With r²SCAN, we obtain for YNiSn in #62 (remark: without LO-TO splitting) a highest zone-center phonon frequency of 214 cm-1. Calculations on ordered Sn0.5Ge0.5O2 in #109 with r²SCAN yield a percent change of axes for 1 percent of volume (a) of 0.43 and a percent change of axes for 1 percent of volume (c) of 0.14.